Calculated properties

Compound & Symmetry & System & Functional & Remark & Result \\
\hline
monoclinic Al2CuAgS2Te2 & C2 & - & optPBE-vdW & - & electron effective mass m* 0.17 m_0 \\
cubic TlPtNb & F-43m & - & HSE06 & - & computed bandgap energy 1.12 eV \\
monoclinic Pt6W3CrV2 & C2/m & - & PBEsol & not the ground state & mean atomic volume 14.4 A^3/atom \\
K2CdSiSe4 & I-4 & - & r2SCAN & - & ρ_calc 3.700 g/cc; mean nearest-neighbour distance 2.600 Å; unit cell dimension a 7.493 Å; lattice constant c 8.546 Å; K-site bond length averaged over the 4 nearest neighbours 3.365 Å \\
tetragonal Mg2NF & I4_1/amd & at 10 GPa & HSE06 & - & computed bandgap energy 3.94 eV \\
tetragonal ordered ZnS0.2Te0.8 & I-4m2 & - & PBEsol & - & bulk modulus B0 54 GPa \\
orthorhombic NbHf3CN3 & Pmm2 & - & HSE06 & - & computed bandgap energy 0.00 eV \\
rhombohedral ZnSiN2 & R-3m & - & PET-MAD-S 1.6 (machine-learned potential) & - & mean atomic volume 8.5 A^3/atom \\
orthorhombic SnCuAg2 & Imm2 & - & HSE06 & doubtful: it includes the strain energy of another functional's geometry & ΔEf 0.04 eV per atom \\
tetragonal CdBeGe2As4 & I-4 & -1% uniaxial strain along [001] & DSH+SOC & - & computed bandgap energy 0.93 eV \\
orthorhombic Al3As2Sb & Imm2 & +4.5% biaxial strain in the (010) plane & PBEsol & - & computed minimum vertical band gap 0.688 eV \\
tetragonal InIr2Ti & I4/mmm & - & PBEsol & - & lowest optical phonon frequency at Γ (imaginary shown as negative) 124.0 cm⁻¹; basal-plane resistivity due to electron-phonon scattering at 300 K 35.11 μΩ·cm; c-axis electron-phonon resistivity at 300 K 4.530 μΩ·cm; electron-phonon coupling strength λ 0.208; electron mean free path (EMFP) at 300 K 15.40 nm \\
trigonal Al6As5Sb & P3m1 & - & PBEsol & doubtful: two programs disagree under PBEsol & mean atomic volume 23.8 A^3/atom \\
monoclinic AgNaF2 & P2_1/m & +2% uniaxial strain along [100], other dimensions held & PBEsol & doubtful & static dielectric constant ε0 11.5 \\
FeCo2NiN & P4/mmm & - & TM & - & magnetic moment 1.25 Bohr magnetons per atom \\
tetragonal BiZrLi & P4/nmm & - & MACE-MPA-0 (machine-learned potential) & - & ΔEf -0.38 eV per atom \\
tetragonal ordered Mg0.5Zn0.5Ga3 & P4/mmm & - & BLYP & - & density of states within about 0.2 eV of the Fermi energy 0.362 states/eV per atom \\
hexagonal ZnRbP & P6_3/mmc & - & PBEsol & without LO-TO splitting & highest optical phonon frequency at Γ 319 cm⁻¹ \\
cubic GaNiRuSc & F-43m & on the lattice of ScRuNiAl & PET-OMat-S (machine-learned potential) & - & lowest optical phonon frequency at Γ (imaginary shown as negative) 179.9 cm⁻¹ \\
orthorhombic Ba3Br2Cl4 & Amm2 & - & PBEsol & - & mean atomic volume 30.2 A^3/atom \\
ThTeF2 & Pmmn & -0.8% uniaxial strain along [001] & HSE06 & - & distance from tellurium to the furthest atom in its first coordination sphere 3.714 Å; mean lateral strain ε_lat 0.266 % \\
orthorhombic AlTaZr4 & Amm2 & - & HSE06 & - & density of states within about 0.4 eV of the Fermi energy 0.806 states/eV per atom; G_Hill 31.27 GPa; modulus of elasticity (Hill average) 85.54 GPa; Γ-point frequency of the computational cell's topmost phonon branch 273.0 cm⁻¹; Hill-averaged Poisson ratio 0.368; speed of sound (longitudinal, polycrystalline) 4.436 km/s \\
monoclinic Ga2BaO4 & C2 & - & HSE06 & - & ΔEf -2.31 eV per atom \\
Li4CdN2 & R-3m & - & HSE06 & - & computed bandgap energy 1.46 eV \\
orthorhombic CdNa2SiS2Se2 & Fmm2 & - & r2SCAN & - & lowest optical phonon frequency at Γ (imaginary shown as negative) 47.29 cm⁻¹ \\
monoclinic HfSc2O5 & C2/c & - & SevenNet-0 (machine-learned potential) & - & mean atomic volume 12.6 A^3/atom \\
rhombohedral Y4Ca2SO7 & R3m & - & r2SCAN+D3(BJ)-ATM & without LO-TO splitting & highest optical phonon frequency at Γ 532 cm⁻¹ \\
trigonal ordered W0.5Mo0.5S1.75Se0.25 & P3m1 & - & r2SCAN+D3(BJ) & without LO-TO splitting & highest optical phonon frequency at Γ 472 cm⁻¹ \\
B7NAs6 & I-4m2 & on the lattice of B7NP6 & PBEsol & - & computed bandgap energy 0.00 eV \\
tetragonal Pd4S & P-42_1c & - & HSE06 & - & computed bandgap energy 0.00 eV \\
tetragonal Bi2Mg2Ba & I4/mmm & - & AFQMC & - & atomisation energy per atom 2.821 eV per atom \\
tetragonal GaCdZnNaO4 & I-4 & - & WC & doubtful: it relaxed to a cell whose proportions differ from the given one's by over 8% & mean atomic volume 13.2 A^3/atom \\